Simulation summary

RPBE//r2SCAN+rVV10 predicts that the etch step (*Si)(*SiH)2SiF + HF(g) → (*Si)(*SiH)SiF2 + *SiH2 (HF breaking the Si-Si chain bond) on H-Si(110) surface with each top Si atom singly terminated (1.25 nm² cell) (remark: not checked against measurements) has a reactant adsorption energy (negative if bound) of -0.09 eV and an E(product) − E(separated reactants) of 0.25 eV.
r2SCAN+rVV10 predicts that the reaction O-Ru(EtCp)* + O3 → O-Ru(EtCpO3)* (oxidant's insertion; following O-H* + Ru(EtCp)(dmpd) → O-Ru(EtCp)* + Hdmpd; the grafted Ru is bonded to one O and one OH of the surface; dmpd = 2,4-dimethylpentadienyl) on hydroxylated (101) surface of α-cristobalite SiO2, 4.9 OH nm⁻², all single silanols (1.63 nm² cell) (remark: not checked against measurements; its electronic state is in doubt; the surface has already gained unpaired spins) has an adsorption energy before reaction (negative if bound) of -1.29 eV.